DFT results

Task: estimate the LAK + Landauer transport result for the Σ29 (423)[11-2] symmetric tilt grain boundary in bcc Nb (remark: the same calculation in r2SCAN missed its lab check).
Answer: ASR (area-specific resistance) 0.587 fΩ m², average electron reflection coefficient 52.0 % and area-normalised Landauer conductance, G/A 0.8859 ×10¹⁵ S/m²

Q: What does PBEsol + spin-orbit coupling + Landauer transport give for the 7-atomic-layer Ti-terminated rock-salt TiN(111) interlayer between two C11b-type WSi2(110) slabs (listed from the bottom up, matched at 3:7:3 surface cells, strained by up to 1%, each crystal's close-packed rows turned from the last one's by 19° then 19°) (remark: the same calculation in r2SCAN missed its lab check on sharp joins of pure metals; an idealized interface; sensitive to the cell, as the crystal has few channels)?
A: The ASR (area-specific resistance) is 9.45 fΩ m², the average electron reflection coefficient is 56.8 % and the area-normalised Landauer conductance, G/A is 0.06007 ×10¹⁵ S/m².

Task: estimate the PBEsol + Landauer transport result for a junction of two fcc Ir(111) electrodes with 3.5 O atoms per nm² between them (listed from the bottom up, close-packed rows parallel, the two leads aligned) (remark: the same calculation in r2SCAN missed its lab check on sharp joins of pure metals; an idealized interface).
Answer: ASR (area-specific resistance) 0.266 fΩ m², average electron reflection coefficient 33.5 % and area-normalised Landauer conductance, G/A 1.260 ×10¹⁵ S/m²

Task: estimate the PBEsol + Landauer transport result for the asymmetric 50.1° grain boundary (2 -3 0)/(-2 8 -7) (Σ39) in bcc W (remark: the same calculation in r2SCAN missed its lab check).
Answer: ASR (area-specific resistance) 1.52 fΩ m², ⟨R⟩ for electrons impinging from the (2 -3 0) grain 57.7 %, ⟨R⟩ for electrons impinging from the (-2 8 -7) grain 58.1 % and area-normalised Landauer conductance, G/A 0.3812 ×10¹⁵ S/m²

Task: estimate the LAK + Landauer transport result for the Σ11 (441)/(-2-25)[1-10] asymmetric tilt grain boundary in fcc Rh (remark: the same calculation in r2SCAN missed its lab check; a lower structure may exist; may depend on the cell's size).
Answer: ASR (area-specific resistance) 0.329 fΩ m², ⟨R⟩ for electrons impinging from the (441) grain 43.1 %, ⟨R⟩ for electrons impinging from the (-2-25) grain 44.0 % and area-normalised Landauer conductance, G/A 1.323 ×10¹⁵ S/m²

Task: estimate the r²SCAN + Landauer transport result for the Σ33 (554)[1-10] symmetric tilt grain boundary in fcc Al (remark: this method missed its lab check).
Answer: ASR (area-specific resistance) 0.297 fΩ m², average electron reflection coefficient 29.3 % and area-normalised Landauer conductance, G/A 0.9859 ×10¹⁵ S/m²

Q: What does LAK + Landauer transport give for the asymmetric 41.0° grain boundary (1 -11 7)/(3 -3 1) (Σ57) in bcc Mo (remark: the same calculation in r2SCAN missed its lab check; a form of nearly equal energy has another resistance)?
A: The ASR (area-specific resistance) is 1.05 fΩ m², the ⟨R⟩ for electrons impinging from the (1 -11 7) grain is 54.9 %, the ⟨R⟩ for electrons impinging from the (3 -3 1) grain is 54.4 % and the area-normalised Landauer conductance, G/A is 0.5187 ×10¹⁵ S/m².

Task: estimate the PBEsol + Landauer transport result for the hcp Ru(0001) / 4 atomic planes of bcc Ta(110) / CsCl-type NiAl(110) junction (listed from the bottom up, matched at 15:12:8 surface cells, strained by up to 2.5%, each crystal's close-packed rows turned from the last one's by 4° then 4°) (remark: the same calculation in r2SCAN missed its lab check on sharp joins of pure metals; an idealized interface).
Answer: ASR (area-specific resistance) 1.97 fΩ m², electron reflection coefficient R (mean), bottom Ru side incidence 78.6 %, mean electron reflection probability for incidence from the upper NiAl 64.7 % and area-normalised Landauer conductance, G/A 0.3644 ×10¹⁵ S/m²

Q: What does r²SCAN + Landauer transport give for the asymmetric 43.1° grain boundary (3 -15 5)/(13 -9 3) (Σ37) in L12 Al3Sc (remark: this method missed its lab check on pure metals' clean boundaries)?
A: The ASR (area-specific resistance) is 1.93 fΩ m², the ⟨R⟩ for electrons impinging from the (3 -15 5) grain is 52.7 %, the ⟨R⟩ for electrons impinging from the (13 -9 3) grain is 52.0 % and the area-normalised Landauer conductance, G/A is 0.2716 ×10¹⁵ S/m².

Q: What does PBEsol + Landauer transport give for the fcc Cu(111) / Ti-terminated C49 TiSi2(010) junction (listed from the bottom up, matched at 16:7 surface cells, strained by up to 0.5%, close-packed rows parallel) (remark: the same calculation in r2SCAN missed its lab check on sharp joins of pure metals; an idealized interface)?
A: The ASR (area-specific resistance) is 9.14 fΩ m², the electron reflection coefficient R (mean), bottom Cu side incidence is 92.4 %, the mean electron reflection probability for incidence from the upper TiSi2 is 63.0 % and the area-normalised Landauer conductance, G/A is 0.08496 ×10¹⁵ S/m².

Q: What does LAK + Landauer transport give for the Al-rich 1/2[1 -1 1](1 0 0) APB in CsCl-type ScAl (remark: the same calculation in r2SCAN missed its lab check on pure metals' clean boundaries; without spin, though a magnetic state lies lower)?
A: The ASR (area-specific resistance) is 2.22 fΩ m², the average electron reflection coefficient is 45.2 % and the area-normalised Landauer conductance, G/A is 0.2038 ×10¹⁵ S/m².

Task: estimate the r²SCAN + Landauer transport result for the asymmetric 70° boundary between (-1 -4 5 14)- and (3 -2 -1 0)-terminated grains of hcp Zn (remark: this method missed its lab check; a lower structure may exist; may depend on the cell's size).
Answer: ASR (area-specific resistance) 0.747 fΩ m², ⟨R⟩ for electrons impinging from the (-1 -4 5 14) grain 41.4 %, ⟨R⟩ for electrons impinging from the (3 -2 -1 0) grain 33.1 % and area-normalised Landauer conductance, G/A 0.4984 ×10¹⁵ S/m²

Task: estimate the r²SCAN + Landauer transport result for the body-centred cubic W(110) / melt-quenched W5Si3 / body-centred cubic W(110) structure with a W5Si3 thickness near 10 Å (mean of 3 small samples, listed from the bottom up, close-packed rows parallel) (remark: this method missed its lab check on sharp joins of pure metals; a learned potential made the glass; the film has at least partly crystallized).
Answer: ASR (area-specific resistance) 3.56 fΩ m²

Task: estimate the PBEsol + Landauer transport result for the N-terminated rock-salt TiN(111) / CsCl-type RuAl(110) junction (listed from the bottom up, matched at 10:6 surface cells, strained by up to 1.2%, each crystal's close-packed rows turned from the last one's by 19°) (remark: the same calculation in r2SCAN missed its lab check on sharp joins of pure metals; an idealized interface).
Answer: ASR (area-specific resistance) 1.37 fΩ m², average electron reflection probability R from the lower TiN side 64.1 %, mean electron reflection probability for incidence from the upper RuAl 65.4 % and area-normalised Landauer conductance, G/A 0.4721 ×10¹⁵ S/m²

Q: What does PBEsol + Landauer transport give for the Al-terminated θ-CuAl2(110) / 4 atomic planes of W2N (fcc metal with ordered N in half of its octahedral holes)(001) / Al-terminated θ-CuAl2(110) junction (listed from the bottom up, matched at 5:6:5 surface cells, strained by up to 3.7%, each crystal's close-packed rows turned from the last one's by 16° then 16°) (remark: the same calculation in r2SCAN missed its lab check on sharp joins of pure metals; an idealized interface; may not be converged; a lower structure may exist)?
A: The ASR (area-specific resistance) is 3.55 fΩ m², the average electron reflection coefficient is 76.6 % and the area-normalised Landauer conductance, G/A is 0.2162 ×10¹⁵ S/m².

Q: What does PBEsol + Landauer transport give for the 1/2[1 -1 1](3 1 0) APB in RhAl (CsCl structure) (remark: the same calculation in r2SCAN missed its lab check on pure metals' clean boundaries)?
A: The ASR (area-specific resistance) is 1.49 fΩ m², the average electron reflection coefficient is 40.7 % and the area-normalised Landauer conductance, G/A is 0.2739 ×10¹⁵ S/m².